Cr$_{4}$N (Fdd2) / PBEsol / volume per atom 10 Å³/atom
RuPdAs (F$\bar{4}$3m) / HSE06 / mean density of states in a window of roughly ±0.4 eV centred on E$_{F}$ 0.352 states/eV per atom
Tl2ZrCl4Br2 (C2/m) / PBEsol / lowest zone-center optical phonon frequency (negative if imaginary) 21.02 cm⁻¹
GeS (P3m1), freestanding sheet, N = 3 layers / HSE06+BSE / binding energy E$_{bind}$ of the lowest momentum-direct exciton 0.350 eV
MnFe$_{3}$Co$_{3}$ (R3m) / PBEsol / volume per atom 10 Å³/atom
Cd4HgSTe4 (R3m), (11-20) surface, 4.5 Å film / r2SCAN / calculated minimum direct band gap 2.186 eV
TaRuCu$_{2}$ (I4/mmm), Co$_{\mathrm{Ru}}$, 1 of 9 replaced / SevenNet-l3i5 (machine-learned potential) / substitutional energy 0.0 eV
RbNbCl$_{6}$ (R$\bar{3}$), (11$\bar{2}$0)-oriented surface, slab thickness = 9.4 Å / N12-SX / calculated minimum direct band gap 3.699 eV
Y$_{2}$RhAl$_{8}$ (P4/mmm), Zn$_{\mathrm{Al}}$ (site 3 of 3), 3.12% Zn-doped / optPBE-vdW / mean density of states in a window of roughly ±0.4 eV centred on E$_{F}$ 0.300 states/eV per atom
TaV5CrGa (Pmm2) / PBEsol / volume per atom 13 Å³/atom
Sr2ZrMnO6 (Fm-3m), S substituting for O, 1 in 24 / PBEsol (remark: not the ground state) / cell spin magnetic moment 12 μB / max. atomic spin moment m$_{s}$ 2.459 μB
Zr$_{3}$Nb$_{2}$N$_{5}$ (C2/m) / PET-OMat-S (machine-learned potential) / Voigt–Reuss–Hill shear modulus 105.4 GPa / isotropic Young's modulus in the Voigt–Reuss–Hill (VRH) scheme 277.7 GPa / Hill-averaged Poisson ratio 0.318 / polycrystalline longitudinal sound velocity 7.241 km/s / polycrystalline transverse sound velocity 3.743 km/s / θ$_{D}$ from the mean sound velocity 549.6 K